Relaxed structures from a DFT study of these cases:
- a 2-atom Sb cluster on Si(100)-(2×1), with one H on each dimer atom
- a single Sb adatom on Si(100)-(2×1), with one H on each dimer atom
- a 3-atom Sb cluster on Si(100)-(2×1), with one H on each dimer atom
- a 4-atom Sb cluster on Si(100)-(2×1), with one H on each dimer atom
- a 5-atom Sb cluster on Si(100)-(2×1), with one H on each dimer atom
- a 6-atom Sb cluster on Si(100)-(2×1), with one H on each dimer atom

They can include metastable forms and reference structures, such as a clean host or a free molecule. Learned potentials proposed many of the starting structures, and made any amorphous part.

A slab (H24Sb6Si56), relaxed in r2SCAN+rVV10 with the first 32 atoms held:
86
Lattice="10.8715 0 0 0 10.8715 0 0 0 28.8" pbc="T T F"
H 0.804 0.807 2.006
H 6.238 0.805 2
H 1.911 1.913 2.006
H 7.349 1.916 2
H 3.522 3.525 2.006
H 8.956 3.523 2
H 4.629 4.631 2.006
H 10.066 4.633 2
H 0.802 6.241 2
H 6.24 6.243 2.006
H 7.347 7.349 2.006
H 1.913 7.351 2
H 3.52 8.959 2
H 8.958 8.961 2.006
H 4.631 10.069 2
H 10.064 10.067 2.006
Si -0.001 0.001 2.928
Si 5.434 0.001 2.928
Si 2.716 2.719 2.928
Si 8.152 2.719 2.928
Si -0.001 5.437 2.928
Si 5.434 5.437 2.928
Si 2.716 8.155 2.928
Si 8.152 8.155 2.928
Si 4.076 1.36 4.287
Si 9.511 1.36 4.287
Si 1.358 4.078 4.287
Si 6.793 4.078 4.287
Si 4.076 6.796 4.287
Si 9.511 6.796 4.287
Si 1.358 9.514 4.287
Si 6.793 9.514 4.287
Si 8.128 0.025 5.643
Si 5.458 2.696 5.645
Si 10.848 2.742 5.643
Si 8.176 5.413 5.645
Si 2.694 5.46 5.643
Si 0.022 8.131 5.644
Si 5.411 8.179 5.642
Si 2.74 10.85 5.645
Si 1.358 1.363 6.918
Si 4.076 4.08 6.919
Si 6.791 6.796 6.915
Si 9.509 9.513 6.915
Si 6.795 1.36 7.087
Si 9.513 4.075 7.086
Si 1.359 6.794 7.085
Si 4.077 9.514 7.085
Si 10.867 0.003 8.228
Si 2.718 2.722 8.235
Si 5.434 5.44 8.235
Si 8.149 8.154 8.229
Si 5.436 0 8.487
Si 8.155 2.718 8.489
Si 0.001 5.433 8.486
Si 2.721 8.151 8.484
Si 9.588 1.279 9.732
Si 4.004 1.44 9.725
Si 1.437 4.001 9.733
Si 6.72 4.158 9.724
Si 4.152 6.717 9.734
Si 9.433 6.87 9.717
Si 6.87 9.434 9.727
Si 1.283 9.591 9.712
Si 2.211 0.504 10.933
Si 0.508 2.208 10.948
Si 4.934 3.229 10.946
Si 7.649 5.945 10.949
Si 10.37 8.659 10.926
Si 8.661 10.357 10.949
Si 3.225 4.927 10.957
Si 5.943 7.647 10.951
H 2.619 0.11 12.32
H 0.125 2.602 12.341
H 5.329 2.856 12.337
H 8.032 5.565 12.342
H 5.566 8.029 12.346
H 10.765 8.248 12.305
H 8.274 10.727 12.345
H 2.849 5.303 12.354
Sb 0.231 10.602 14.405
Sb 3.632 1.332 14.711
Sb 1.359 7.029 14.963
Sb 1.248 2.403 15.206
Sb 9.859 8.156 15.487
Sb 2.397 9.711 15.715

A slab (H24Sb6Si56), relaxed in r2SCAN+rVV10 with the first 32 atoms held:
86
Lattice="10.8715 0 0 0 10.8715 0 0 0 28.8" pbc="T T F"
H 0.804 0.807 2.006
H 6.238 0.805 2
H 1.911 1.913 2.006
H 7.349 1.916 2
H 3.522 3.525 2.006
H 8.956 3.523 2
H 4.629 4.631 2.006
H 10.066 4.633 2
H 0.802 6.241 2
H 6.24 6.243 2.006
H 7.347 7.349 2.006
H 1.913 7.351 2
H 3.52 8.959 2
H 8.958 8.961 2.006
H 4.631 10.069 2
H 10.064 10.067 2.006
Si -0.001 0.001 2.928
Si 5.434 0.001 2.928
Si 2.716 2.719 2.928
Si 8.152 2.719 2.928
Si -0.001 5.437 2.928
Si 5.434 5.437 2.928
Si 2.716 8.155 2.928
Si 8.152 8.155 2.928
Si 4.076 1.36 4.287
Si 9.511 1.36 4.287
Si 1.358 4.078 4.287
Si 6.793 4.078 4.287
Si 4.076 6.796 4.287
Si 9.511 6.796 4.287
Si 1.358 9.514 4.287
Si 6.793 9.514 4.287
Si 8.129 0.024 5.645
Si 5.456 2.696 5.644
Si 10.848 2.741 5.643
Si 8.176 5.414 5.642
Si 2.694 5.461 5.645
Si 0.022 8.131 5.643
Si 5.41 8.18 5.643
Si 2.74 10.85 5.644
Si 1.359 1.359 6.919
Si 4.074 4.078 6.92
Si 6.794 6.797 6.913
Si 9.513 9.512 6.918
Si 6.79 1.359 7.084
Si 9.514 4.079 7.081
Si 1.359 6.799 7.087
Si 4.074 9.514 7.086
Si 2.715 2.719 8.237
Si 5.437 5.439 8.229
Si 8.15 8.156 8.231
Si 0.003 10.868 8.235
Si 5.429 0.001 8.488
Si 8.153 2.72 8.476
Si 0.001 5.438 8.484
Si 2.716 8.158 8.493
Si 9.584 1.284 9.713
Si 3.995 1.437 9.732
Si 1.432 4.004 9.728
Si 6.723 4.155 9.717
Si 4.156 6.72 9.724
Si 9.434 6.871 9.72
Si 6.867 9.438 9.725
Si 1.286 9.596 9.742
Si 0.489 2.217 10.939
Si 4.94 3.224 10.939
Si 3.233 4.924 10.935
Si 7.651 5.939 10.943
Si 5.948 7.642 10.944
Si 10.349 8.669 10.932
Si 8.652 10.375 10.94
Si 2.204 0.524 10.964
H 0.08 2.594 12.326
H 5.333 2.853 12.331
H 2.857 5.318 12.327
H 8.031 5.561 12.339
H 5.575 8.016 12.342
H 10.702 8.292 12.336
H 8.283 10.75 12.338
H 2.582 0.164 12.363
Sb 0.783 5.941 14.348
Sb 3.42 8.602 14.61
Sb 3.129 3.062 14.869
Sb 0.797 8.834 15.026
Sb 0.504 3.17 15.333
Sb 3.085 5.888 15.734

A slab (H24Sb6Si56), relaxed in r2SCAN+rVV10 with the first 32 atoms held:
86
Lattice="10.8715 0 0 0 10.8715 0 0 0 28.8" pbc="T T F"
H 0.804 0.807 2.006
H 6.238 0.805 2
H 1.911 1.913 2.006
H 7.349 1.916 2
H 3.522 3.525 2.006
H 8.956 3.523 2
H 4.629 4.631 2.006
H 10.066 4.633 2
H 0.802 6.241 2
H 6.24 6.243 2.006
H 7.347 7.349 2.006
H 1.913 7.351 2
H 3.52 8.959 2
H 8.958 8.961 2.006
H 4.631 10.069 2
H 10.064 10.067 2.006
Si -0.001 0.001 2.928
Si 5.434 0.001 2.928
Si 2.716 2.719 2.928
Si 8.152 2.719 2.928
Si -0.001 5.437 2.928
Si 5.434 5.437 2.928
Si 2.716 8.155 2.928
Si 8.152 8.155 2.928
Si 4.076 1.36 4.287
Si 9.511 1.36 4.287
Si 1.358 4.078 4.287
Si 6.793 4.078 4.287
Si 4.076 6.796 4.287
Si 9.511 6.796 4.287
Si 1.358 9.514 4.287
Si 6.793 9.514 4.287
Si 8.13 0.023 5.647
Si 5.46 2.693 5.647
Si 10.844 2.742 5.641
Si 8.172 5.413 5.641
Si 2.696 5.458 5.644
Si 0.019 8.134 5.645
Si 5.412 8.181 5.642
Si 2.741 10.852 5.64
Si 1.356 1.36 6.912
Si 4.078 4.076 6.92
Si 6.794 6.797 6.913
Si 9.511 9.515 6.927
Si 6.797 1.358 7.092
Si 9.497 4.068 7.08
Si 1.357 6.796 7.08
Si 4.086 9.528 7.079
Si 0 0.008 8.239
Si 2.714 2.713 8.229
Si 5.441 5.439 8.231
Si 8.145 8.154 8.239
Si 5.442 0.006 8.502
Si 8.148 2.712 8.504
Si 10.856 5.428 8.462
Si 2.725 8.169 8.462
Si 3.999 1.442 9.736
Si 1.413 4.002 9.698
Si 6.711 4.153 9.741
Si 4.152 6.741 9.699
Si 9.433 6.854 9.713
Si 1.3 9.592 9.713
Si 9.595 1.286 9.752
Si 6.867 9.431 9.751
Si 2.216 0.507 10.949
Si 4.859 3.292 10.911
Si 3.173 4.98 10.894
Si 10.402 8.623 10.918
Si 8.706 10.319 10.923
Si 0.523 2.216 10.953
Si 7.646 5.94 10.95
Si 5.937 7.633 10.953
H 2.584 0.129 12.349
H 2.812 5.341 12.298
H 10.764 8.261 12.32
H 0.183 2.605 12.352
H 5.112 3.03 12.351
H 8.026 5.576 12.351
H 5.548 7.975 12.352
H 8.437 10.587 12.382
Sb 5.88 0.276 13.24
Sb 7.888 2.303 13.188
Sb 8.077 0.155 15.062
Sb 4.332 1.871 15.113
Sb 6.329 3.887 15.06
Sb 6.523 1.747 16.932

A slab (H24Sb6Si56), relaxed in r2SCAN+rVV10 with the first 32 atoms held:
86
Lattice="10.8715 0 0 0 10.8715 0 0 0 28.8" pbc="T T F"
H 0.804 0.807 2.006
H 6.238 0.805 2
H 1.911 1.913 2.006
H 7.349 1.916 2
H 3.522 3.525 2.006
H 8.956 3.523 2
H 4.629 4.631 2.006
H 10.066 4.633 2
H 0.802 6.241 2
H 6.24 6.243 2.006
H 7.347 7.349 2.006
H 1.913 7.351 2
H 3.52 8.959 2
H 8.958 8.961 2.006
H 4.631 10.069 2
H 10.064 10.067 2.006
Si -0.001 0.001 2.928
Si 5.434 0.001 2.928
Si 2.716 2.719 2.928
Si 8.152 2.719 2.928
Si -0.001 5.437 2.928
Si 5.434 5.437 2.928
Si 2.716 8.155 2.928
Si 8.152 8.155 2.928
Si 4.076 1.36 4.287
Si 9.511 1.36 4.287
Si 1.358 4.078 4.287
Si 6.793 4.078 4.287
Si 4.076 6.796 4.287
Si 9.511 6.796 4.287
Si 1.358 9.514 4.287
Si 6.793 9.514 4.287
Si 8.127 0.027 5.646
Si 5.458 2.697 5.647
Si 10.846 2.74 5.641
Si 8.175 5.41 5.641
Si 2.696 5.458 5.645
Si 0.021 8.134 5.644
Si 5.413 8.179 5.64
Si 2.741 10.851 5.642
Si 1.357 1.36 6.916
Si 4.078 4.078 6.926
Si 6.793 6.793 6.911
Si 9.51 9.518 6.919
Si 6.793 1.365 7.092
Si 9.501 4.063 7.081
Si 1.358 6.795 7.08
Si 4.087 9.523 7.08
Si 10.869 0.007 8.236
Si 2.717 2.713 8.237
Si 5.441 5.439 8.239
Si 8.148 8.151 8.224
Si 5.44 0.009 8.497
Si 8.146 2.714 8.508
Si 10.861 5.423 8.462
Si 2.729 8.163 8.464
Si 3.996 1.436 9.747
Si 1.419 4 9.711
Si 4.153 6.737 9.714
Si 9.434 6.853 9.698
Si 6.876 9.436 9.727
Si 1.301 9.59 9.703
Si 9.585 1.277 9.752
Si 6.718 4.164 9.754
Si 4.881 3.272 10.925
Si 3.185 4.968 10.92
Si 5.938 7.66 10.947
Si 10.412 8.611 10.899
Si 8.716 10.291 10.915
Si 2.202 0.502 10.952
Si 0.51 2.213 10.95
Si 7.646 5.967 10.951
H 2.818 5.332 12.321
H 5.562 8.038 12.344
H 10.774 8.243 12.301
H 2.552 0.115 12.351
H 0.156 2.603 12.351
H 5.148 2.987 12.381
H 8.037 5.63 12.352
H 8.425 10.53 12.353
Sb 7.811 2.466 13.062
Sb 5.739 0.534 13.414
Sb 9.502 0.996 14.909
Sb 5.822 2.867 15.069
Sb 7.434 9.957 15.282
Sb 7.524 1.414 16.922

A slab (H24Sb6Si56), relaxed in r2SCAN+rVV10 with the first 32 atoms held:
86
Lattice="10.8715 0 0 0 10.8715 0 0 0 28.8" pbc="T T F"
H 0.804 0.807 2.006
H 6.238 0.805 2
H 1.911 1.913 2.006
H 7.349 1.916 2
H 3.522 3.525 2.006
H 8.956 3.523 2
H 4.629 4.631 2.006
H 10.066 4.633 2
H 0.802 6.241 2
H 6.24 6.243 2.006
H 7.347 7.349 2.006
H 1.913 7.351 2
H 3.52 8.959 2
H 8.958 8.961 2.006
H 4.631 10.069 2
H 10.064 10.067 2.006
Si -0.001 0.001 2.928
Si 5.434 0.001 2.928
Si 2.716 2.719 2.928
Si 8.152 2.719 2.928
Si -0.001 5.437 2.928
Si 5.434 5.437 2.928
Si 2.716 8.155 2.928
Si 8.152 8.155 2.928
Si 4.076 1.36 4.287
Si 9.511 1.36 4.287
Si 1.358 4.078 4.287
Si 6.793 4.078 4.287
Si 4.076 6.796 4.287
Si 9.511 6.796 4.287
Si 1.358 9.514 4.287
Si 6.793 9.514 4.287
Si 8.13 0.027 5.644
Si 5.46 2.697 5.644
Si 10.843 2.742 5.642
Si 8.174 5.412 5.644
Si 2.696 5.459 5.643
Si 0.021 8.133 5.644
Si 5.413 8.176 5.644
Si 2.74 10.85 5.642
Si 1.354 1.36 6.913
Si 4.082 4.081 6.918
Si 6.791 6.791 6.92
Si 9.515 9.521 6.919
Si 6.798 1.366 7.087
Si 9.501 4.069 7.085
Si 1.358 6.793 7.082
Si 4.079 9.516 7.08
Si -0.001 0.009 8.242
Si 2.715 2.72 8.22
Si 5.442 5.429 8.247
Si 8.152 8.158 8.223
Si 5.438 0.007 8.48
Si 8.149 2.717 8.508
Si 10.865 5.425 8.472
Si 2.72 8.156 8.476
Si 3.994 1.438 9.711
Si 1.426 3.993 9.709
Si 4.148 6.724 9.72
Si 9.438 6.867 9.702
Si 6.87 9.441 9.719
Si 1.292 9.589 9.718
Si 9.595 1.288 9.753
Si 6.715 4.147 9.768
Si 2.215 0.508 10.938
Si 4.881 3.238 10.939
Si 3.194 4.945 10.931
Si 7.645 5.973 10.934
Si 5.933 7.661 10.941
Si 10.384 8.636 10.926
Si 8.684 10.332 10.93
Si 0.521 2.219 10.972
H 2.605 0.133 12.331
H 2.817 5.312 12.329
H 8.06 5.676 12.341
H 5.568 8.035 12.34
H 10.749 8.257 12.324
H 5.167 2.845 12.352
H 8.326 10.618 12.357
Sb 8.084 2.689 12.877
H 10.76 4.584 12.947
Sb 10.866 2.935 13.426
Sb 7.117 4.529 14.845
Sb 7.284 0.783 14.859
Sb 5.172 2.57 15.599
Sb 7.626 2.679 16.97

A slab (H24Sb6Si56), relaxed in r2SCAN+rVV10 with the first 32 atoms held:
86
Lattice="10.8715 0 0 0 10.8715 0 0 0 28.8" pbc="T T F"
H 0.804 0.807 2.006
H 6.238 0.805 2
H 1.911 1.913 2.006
H 7.349 1.916 2
H 3.522 3.525 2.006
H 8.956 3.523 2
H 4.629 4.631 2.006
H 10.066 4.633 2
H 0.802 6.241 2
H 6.24 6.243 2.006
H 7.347 7.349 2.006
H 1.913 7.351 2
H 3.52 8.959 2
H 8.958 8.961 2.006
H 4.631 10.069 2
H 10.064 10.067 2.006
Si -0.001 0.001 2.928
Si 5.434 0.001 2.928
Si 2.716 2.719 2.928
Si 8.152 2.719 2.928
Si -0.001 5.437 2.928
Si 5.434 5.437 2.928
Si 2.716 8.155 2.928
Si 8.152 8.155 2.928
Si 4.076 1.36 4.287
Si 9.511 1.36 4.287
Si 1.358 4.078 4.287
Si 6.793 4.078 4.287
Si 4.076 6.796 4.287
Si 9.511 6.796 4.287
Si 1.358 9.514 4.287
Si 6.793 9.514 4.287
Si 8.13 0.022 5.644
Si 5.457 2.696 5.644
Si 10.846 2.745 5.642
Si 8.177 5.412 5.643
Si 2.692 5.461 5.642
Si 0.022 8.131 5.644
Si 5.413 8.178 5.643
Si 2.74 10.851 5.643
Si 1.358 1.366 6.915
Si 4.071 4.078 6.916
Si 6.795 6.795 6.915
Si 9.511 9.512 6.92
Si 6.795 1.359 7.084
Si 9.513 4.079 7.087
Si 1.356 6.793 7.087
Si 4.077 9.514 7.082
Si 10.869 0.008 8.227
Si 2.714 2.723 8.237
Si 5.431 5.438 8.226
Si 8.154 8.148 8.236
Si 5.435 0 8.483
Si 8.155 2.718 8.484
Si 0 5.435 8.494
Si 2.718 8.155 8.48
Si 9.589 1.283 9.729
Si 4.002 1.439 9.723
Si 1.432 3.998 9.741
Si 6.713 4.154 9.714
Si 4.152 6.72 9.722
Si 9.439 6.871 9.739
Si 6.869 9.433 9.721
Si 1.286 9.598 9.709
Si 2.217 0.503 10.941
Si 4.932 3.226 10.944
Si 3.23 4.931 10.946
Si 7.635 5.941 10.936
Si 5.938 7.648 10.945
Si 10.374 8.674 10.935
Si 8.654 10.364 10.94
Si 0.507 2.202 10.959
H 2.615 0.113 12.327
H 5.317 2.85 12.338
H 2.868 5.321 12.343
H 7.988 5.522 12.329
H 5.559 8.023 12.341
H 10.802 8.306 12.316
H 8.254 10.748 12.327
H 0.126 2.57 12.356
Sb 8.754 7.813 14.513
Sb 0.415 5.013 14.579
Sb 0.409 10.58 14.793
Sb 8.7 4.917 15.176
Sb 8.707 10.607 15.47
Sb 0.307 7.761 15.656

A slab (H24Sb6Si56), relaxed in PBEsol with the first 32 atoms held:
86
Lattice="10.8715 0 0 0 10.8715 0 0 0 28.8" pbc="T T F"
H 0.804 0.807 2.006
H 6.238 0.805 2
H 1.911 1.913 2.006
H 7.349 1.916 2
H 3.522 3.525 2.006
H 8.956 3.523 2
H 4.629 4.631 2.006
H 10.066 4.633 2
H 0.802 6.241 2
H 6.24 6.243 2.006
H 7.347 7.349 2.006
H 1.913 7.351 2
H 3.52 8.959 2
H 8.958 8.961 2.006
H 4.631 10.069 2
H 10.064 10.067 2.006
Si -0.001 0.001 2.928
Si 5.434 0.001 2.928
Si 2.716 2.719 2.928
Si 8.152 2.719 2.928
Si -0.001 5.437 2.928
Si 5.434 5.437 2.928
Si 2.716 8.155 2.928
Si 8.152 8.155 2.928
Si 4.076 1.36 4.287
Si 9.511 1.36 4.287
Si 1.358 4.078 4.287
Si 6.793 4.078 4.287
Si 4.076 6.796 4.287
Si 9.511 6.796 4.287
Si 1.358 9.514 4.287
Si 6.793 9.514 4.287
Si 8.129 0.02 5.641
Si 5.459 2.694 5.64
Si 10.845 2.748 5.638
Si 8.178 5.412 5.64
Si 2.688 5.463 5.637
Si 0.022 8.131 5.642
Si 5.415 8.179 5.64
Si 2.742 10.848 5.64
Si 1.357 1.366 6.903
Si 4.068 4.078 6.902
Si 6.799 6.797 6.913
Si 9.509 9.508 6.919
Si 6.796 1.355 7.077
Si 9.514 4.081 7.082
Si 1.356 6.795 7.081
Si 4.079 9.513 7.076
Si 10.866 0.014 8.216
Si 2.717 2.718 8.222
Si 5.422 5.442 8.21
Si 8.161 8.14 8.247
Si 5.436 -0.001 8.476
Si 8.154 2.716 8.469
Si 0.002 5.436 8.487
Si 2.719 8.156 8.469
Si 9.589 1.29 9.717
Si 4.003 1.438 9.709
Si 1.434 3.993 9.716
Si 6.706 4.152 9.679
Si 4.145 6.718 9.711
Si 6.866 9.431 9.717
Si 1.288 9.605 9.684
Si 9.455 6.867 9.753
Si 2.21 0.51 10.918
Si 0.512 2.204 10.937
Si 4.93 3.232 10.917
Si 3.227 4.922 10.924
Si 7.621 5.936 10.903
Si 5.938 7.639 10.928
Si 10.382 8.693 10.927
Si 8.664 10.359 10.916
H 2.586 0.12 12.324
H 0.148 2.593 12.349
H 5.324 2.863 12.323
H 2.853 5.298 12.333
H 7.921 5.437 12.32
H 5.568 8.001 12.344
H 10.856 8.418 12.342
H 8.3 10.753 12.345
Sb 8.752 7.736 14.045
Sb 0.646 10.129 14.641
Sb 8.155 4.904 14.716
Sb 10.786 4.648 14.755
Sb 8.912 10.568 14.844
Sb 0.001 7.451 15.666

A slab (H24Sb6Si56), relaxed in rev-vdW-DF2 with the first 32 atoms held:
86
Lattice="10.8715 0 0 0 10.8715 0 0 0 28.8" pbc="T T F"
H 0.804 0.807 2.006
H 6.238 0.805 2
H 1.911 1.913 2.006
H 7.349 1.916 2
H 3.522 3.525 2.006
H 8.956 3.523 2
H 4.629 4.631 2.006
H 10.066 4.633 2
H 0.802 6.241 2
H 6.24 6.243 2.006
H 7.347 7.349 2.006
H 1.913 7.351 2
H 3.52 8.959 2
H 8.958 8.961 2.006
H 4.631 10.069 2
H 10.064 10.067 2.006
Si -0.001 0.001 2.928
Si 5.434 0.001 2.928
Si 2.716 2.719 2.928
Si 8.152 2.719 2.928
Si -0.001 5.437 2.928
Si 5.434 5.437 2.928
Si 2.716 8.155 2.928
Si 8.152 8.155 2.928
Si 4.076 1.36 4.287
Si 9.511 1.36 4.287
Si 1.358 4.078 4.287
Si 6.793 4.078 4.287
Si 4.076 6.796 4.287
Si 9.511 6.796 4.287
Si 1.358 9.514 4.287
Si 6.793 9.514 4.287
Si 8.13 0.021 5.654
Si 5.457 2.697 5.655
Si 10.847 2.745 5.653
Si 8.176 5.413 5.653
Si 2.692 5.46 5.652
Si 0.021 8.132 5.655
Si 5.413 8.177 5.653
Si 2.739 10.852 5.654
Si 1.358 1.366 6.936
Si 4.071 4.079 6.936
Si 6.795 6.795 6.937
Si 9.51 9.511 6.942
Si 6.795 1.359 7.1
Si 9.513 4.08 7.104
Si 1.356 6.794 7.103
Si 4.076 9.514 7.098
Si 10.869 0.009 8.257
Si 2.715 2.723 8.267
Si 5.43 5.439 8.257
Si 8.154 8.147 8.268
Si 5.435 0.001 8.507
Si 8.154 2.719 8.508
Si 0 5.436 8.52
Si 2.718 8.154 8.504
Si 6.714 4.152 9.75
Si 1.287 9.597 9.745
Si 9.586 1.287 9.765
Si 4.005 1.438 9.758
Si 1.431 3.999 9.776
Si 4.148 6.722 9.76
Si 9.441 6.87 9.778
Si 6.866 9.435 9.757
Si 2.221 0.501 10.985
Si 0.505 2.204 11.003
Si 4.935 3.223 10.993
Si 3.226 4.933 10.994
Si 7.636 5.939 10.982
Si 5.935 7.651 10.992
Si 10.375 8.676 10.983
Si 8.648 10.369 10.985
H 2.622 0.105 12.38
H 0.123 2.58 12.408
H 5.327 2.841 12.394
H 2.852 5.328 12.397
H 7.994 5.508 12.382
H 5.551 8.033 12.398
H 10.805 8.311 12.376
H 8.245 10.761 12.381
Sb 8.822 7.768 14.527
Sb 0.461 4.903 14.67
Sb 0.528 10.537 14.866
Sb 8.712 4.829 15.158
Sb 8.797 10.613 15.443
Sb 0.365 7.689 15.741

A slab (H24Sb6Si56), relaxed in PBEsol with the first 32 atoms held:
86
Lattice="10.8715 0 0 0 10.8715 0 0 0 28.8" pbc="T T F"
H 0.804 0.807 2.006
H 6.238 0.805 2
H 1.911 1.913 2.006
H 7.349 1.916 2
H 3.522 3.525 2.006
H 8.956 3.523 2
H 4.629 4.631 2.006
H 10.066 4.633 2
H 0.802 6.241 2
H 6.24 6.243 2.006
H 7.347 7.349 2.006
H 1.913 7.351 2
H 3.52 8.959 2
H 8.958 8.961 2.006
H 4.631 10.069 2
H 10.064 10.067 2.006
Si -0.001 0.001 2.928
Si 5.434 0.001 2.928
Si 2.716 2.719 2.928
Si 8.152 2.719 2.928
Si -0.001 5.437 2.928
Si 5.434 5.437 2.928
Si 2.716 8.155 2.928
Si 8.152 8.155 2.928
Si 4.076 1.36 4.287
Si 9.511 1.36 4.287
Si 1.358 4.078 4.287
Si 6.793 4.078 4.287
Si 4.076 6.796 4.287
Si 9.511 6.796 4.287
Si 1.358 9.514 4.287
Si 6.793 9.514 4.287
Si 8.13 0.023 5.643
Si 5.461 2.693 5.643
Si 10.844 2.743 5.638
Si 8.174 5.412 5.636
Si 2.695 5.459 5.642
Si 0.02 8.133 5.642
Si 5.411 8.181 5.639
Si 2.742 10.851 5.636
Si 1.357 1.36 6.905
Si 4.078 4.076 6.915
Si 6.793 6.795 6.907
Si 9.511 9.514 6.922
Si 6.797 1.358 7.083
Si 9.497 4.069 7.073
Si 1.356 6.797 7.075
Si 4.085 9.527 7.073
Si -0.001 0.012 8.23
Si 2.716 2.712 8.223
Si 5.442 5.436 8.226
Si 8.142 8.154 8.23
Si 5.441 0.007 8.488
Si 8.147 2.713 8.49
Si 10.854 5.43 8.453
Si 2.723 8.17 8.453
Si 9.592 1.293 9.737
Si 4.004 1.44 9.726
Si 1.412 4.002 9.684
Si 6.714 4.148 9.731
Si 4.152 6.742 9.685
Si 9.43 6.855 9.702
Si 6.861 9.433 9.735
Si 1.298 9.595 9.702
Si 2.215 0.512 10.931
Si 0.525 2.213 10.932
Si 4.86 3.29 10.897
Si 3.177 4.976 10.874
Si 7.641 5.941 10.933
Si 5.94 7.631 10.933
Si 10.393 8.632 10.898
Si 8.699 10.326 10.894
H 2.593 0.142 12.346
H 0.165 2.597 12.343
H 2.814 5.338 12.29
H 8.011 5.566 12.349
H 5.556 7.994 12.344
H 10.748 8.277 12.316
H 5.101 3.042 12.364
H 8.454 10.568 12.392
Sb 7.907 2.286 12.927
Sb 5.903 0.264 12.985
Sb 8.11 0.134 14.796
Sb 4.393 1.83 14.919
Sb 6.383 3.84 14.86
Sb 6.591 1.696 16.711

A slab (H24Sb6Si56), relaxed in rev-vdW-DF2 with the first 32 atoms held:
86
Lattice="10.8715 0 0 0 10.8715 0 0 0 28.8" pbc="T T F"
H 0.804 0.807 2.006
H 6.238 0.805 2
H 1.911 1.913 2.006
H 7.349 1.916 2
H 3.522 3.525 2.006
H 8.956 3.523 2
H 4.629 4.631 2.006
H 10.066 4.633 2
H 0.802 6.241 2
H 6.24 6.243 2.006
H 7.347 7.349 2.006
H 1.913 7.351 2
H 3.52 8.959 2
H 8.958 8.961 2.006
H 4.631 10.069 2
H 10.064 10.067 2.006
Si -0.001 0.001 2.928
Si 5.434 0.001 2.928
Si 2.716 2.719 2.928
Si 8.152 2.719 2.928
Si -0.001 5.437 2.928
Si 5.434 5.437 2.928
Si 2.716 8.155 2.928
Si 8.152 8.155 2.928
Si 4.076 1.36 4.287
Si 9.511 1.36 4.287
Si 1.358 4.078 4.287
Si 6.793 4.078 4.287
Si 4.076 6.796 4.287
Si 9.511 6.796 4.287
Si 1.358 9.514 4.287
Si 6.793 9.514 4.287
Si 8.131 0.022 5.657
Si 5.46 2.694 5.657
Si 10.845 2.74 5.652
Si 8.172 5.413 5.65
Si 2.697 5.457 5.654
Si 0.019 8.135 5.655
Si 5.413 8.18 5.652
Si 2.74 10.853 5.65
Si 1.356 1.36 6.934
Si 4.079 4.075 6.941
Si 6.794 6.797 6.934
Si 9.51 9.515 6.948
Si 6.797 1.358 7.108
Si 9.496 4.067 7.096
Si 1.357 6.796 7.096
Si 4.087 9.528 7.096
Si 0 0.009 8.269
Si 2.715 2.713 8.26
Si 5.441 5.438 8.262
Si 8.145 8.154 8.269
Si 5.442 0.007 8.527
Si 8.147 2.711 8.529
Si 10.855 5.428 8.485
Si 2.726 8.169 8.486
Si 1.411 4.003 9.733
Si 4.15 6.743 9.734
Si 9.435 6.852 9.748
Si 1.302 9.59 9.749
Si 9.593 1.288 9.789
Si 4.002 1.441 9.775
Si 6.712 4.151 9.779
Si 6.866 9.433 9.788
Si 3.168 4.985 10.942
Si 2.218 0.503 10.995
Si 0.522 2.219 10.999
Si 4.859 3.291 10.961
Si 7.65 5.938 10.996
Si 5.934 7.634 10.999
Si 10.407 8.618 10.964
Si 8.705 10.319 10.969
H 2.591 0.117 12.403
H 0.174 2.615 12.406
H 5.118 3.025 12.41
H 2.796 5.356 12.352
H 8.038 5.569 12.405
H 5.539 7.984 12.406
H 10.775 8.249 12.375
H 8.433 10.589 12.439
Sb 7.9 2.308 13.214
Sb 5.872 0.262 13.264
Sb 8.091 0.138 15.1
Sb 6.323 3.907 15.1
Sb 4.309 1.873 15.152
Sb 6.521 1.744 16.983
